When orthorhombic Bi3Sc4Te [Cmmm] is calculated with r2SCAN+rVV10, the free-carrier plasma energy without interband screening is 3.30 eV, the lowest plasmon energy is 15.70 eV, the solar absorptance at zero transmittance is 58 %, the luminous transmittance of a 10 nm thick film is 30 %, the hyperbolic spectral bandwidth Δ(ħω) is 0.00 eV and the mean imaginary dielectric constant ε₂ due to interband transitions at wavelengths of 800 to 2500 nm is 10.
When W8Ru [I4/mmm] is calculated with r²SCAN, the free-carrier plasma energy without interband screening is 5.71 eV, the smallest principal Drude plasma energy ħω_p is 5.45 eV, the lowest plasmon energy is 10.48 eV, the solar absorptance at zero transmittance is 35 %, the luminous transmittance of a 10 nm thick film is 19 % and the hyperbolic spectral bandwidth Δ(ħω) is 0.00 eV.
We ran r²SCAN on monoclinic RhTiZn2 [P2_1/m] and found that its free-carrier plasma energy without interband screening is 3.66 eV, its smallest principal Drude plasma energy ħω_p is 3.03 eV, its lowest plasmon energy is 14.61 eV, its solar absorptance at zero transmittance is 43 %, its luminous transmittance of a 10 nm thick film is 26 % and its hyperbolic spectral bandwidth Δ(ħω) is 0.00 eV.
When orthorhombic NSnZr3 [Cmcm] is calculated with r²SCAN, the free-carrier plasma energy without interband screening is 3.42 eV, the smallest principal Drude plasma energy ħω_p is 2.28 eV, the lowest plasmon energy is 16.50 eV, the solar absorptance at zero transmittance is 47 %, the luminous transmittance of a 10 nm thick film is 30 % and the hyperbolic spectral bandwidth Δ(ħω) is 0.00 eV.
We ran r²SCAN on monoclinic Ag7Al3 [C2/m] and found that its free-carrier plasma energy without interband screening is 7.64 eV, its smallest principal Drude plasma energy ħω_p is 7.04 eV, its lowest plasmon energy is 9.18 eV, its LSPR quality factor −ε′/ε″ (λ = 633 nm) is 0.91, its solar absorptance at zero transmittance is 22 % and its luminous transmittance of a 10 nm thick film is 28 %.
When CaLaRhCu [Amm2] is calculated with r²SCAN, the free-carrier plasma energy without interband screening is 3.70 eV, the smallest principal Drude plasma energy ħω_p is 3.59 eV, the lowest plasmon energy is 10.69 eV, the LSPR quality factor −ε′/ε″ (λ = 633 nm) is 0.01, the solar absorptance at zero transmittance is 44 % and the luminous transmittance of a 10 nm thick film is 27 %.
We ran r²SCAN on orthorhombic NbRh5Ti6 [Immm] and found that its free-carrier plasma energy without interband screening is 3.71 eV, its smallest principal Drude plasma energy ħω_p is 2.96 eV, its lowest plasmon energy is 11.75 eV, its LSPR quality factor −ε′/ε″ (λ = 633 nm) is 0.16, its solar absorptance at zero transmittance is 38 % and its luminous transmittance of a 10 nm thick film is 17 %.
We ran r²SCAN on orthorhombic IrV5 [Cmmm] and found that its free-carrier plasma energy without interband screening is 5.24 eV, its smallest principal Drude plasma energy ħω_p is 4.86 eV, its lowest plasmon energy is 10.82 eV, its LSPR quality factor −ε′/ε″ (λ = 633 nm) is 0.17, its solar absorptance at zero transmittance is 36 % and its luminous transmittance of a 10 nm thick film is 16 %.